DFT results

With r²SCAN+rVV10, we obtain for Tm-substituted polar orthorhombic ZrO2 with Tm on 6.25% of cation sites and 1.56% of the O sites vacant to compensate it (σ = 0, Zr30Tm2O63 SQS (one configuration), monodomain, direction 1 = longest axis, direction 3 = +P defined from the fluorite structure) (remark: not checked against measurements) an elastic modulus C11 of 360 GPa, an elastic modulus C22 of 376 GPa, an elastic modulus C33 of 371 GPa, an elastic modulus C23 of 126 GPa, an elastic modulus C13 of 113 GPa and an elastic modulus C12 of 146 GPa.

Calculations on the polar Pca2₁ phase of HfO2 with 6.25 cat.% Ca and 12.5 cat.% Nb (σ = 0, Hf26Nb4Ca2O64 SQS (one configuration), monodomain, direction 1 = longest axis, direction 3 = +P defined from the fluorite structure) with HSE06 (remark: not checked against measurements; linear only in small strains) yield an elastic modulus C11 of 308 GPa, an elastic modulus C22 of 394 GPa, an elastic modulus C33 of 394 GPa, an elastic modulus C23 of 127 GPa, an elastic modulus C13 of 90 GPa and an elastic modulus C12 of 116 GPa.